{"formula": "BaZnMnTe3", "sg": "Cmcm", "xc": "r²SCAN+rVV10", "tellurium 5s occupation number per atom": 1.9, "VBM-referenced center of mass of the occupied Te 5s partial DOS [eV]": -10.88, "tellurium 5p occupation number per atom": 5.1, "VBM-referenced center of mass of the occupied Te 5p partial DOS [eV]": -2.33}
{"formula": "Rh4GeSb3", "sg": "Pm", "xc": "r2SCAN meta-GGA", "rhodium 4d occupation number per atom": 8.5, "Rh 4d-band center vs. E_F (occupied states) [eV]": -3.01, "germanium 4s occupation number per atom": 1.5, "Ge 4s-band center vs. E_F (occupied states) [eV]": -9.11, "germanium 4p occupation number per atom": 2.6, "Ge 4p-band center vs. E_F (occupied states) [eV]": -3.84}
{"formula": "Y8AgGe3Te4", "sg": "R-3m", "xc": "r²SCAN+rVV10", "germanium 4p occupation number per atom": 3.3, "Ge 4p-band center vs. E_F (occupied states) [eV]": -1.67, "tellurium 5s occupation number per atom": 1.6, "Te 5s-band center vs. E_F (occupied states) [eV]": -12.13, "tellurium 5p occupation number per atom": 4.5, "Te 5p-band center vs. E_F (occupied states) [eV]": -3.79}
{"formula": "SrVO3", "sg": "P4/mbm", "xc": "r²SCAN+U", "vanadium 3d occupation number per atom": 3.0, "VBM-referenced center of mass of the occupied V 3d partial DOS [eV]": -3.71, "oxygen 2p occupation number per atom": 5.1, "VBM-referenced center of mass of the occupied O 2p partial DOS [eV]": -3.58}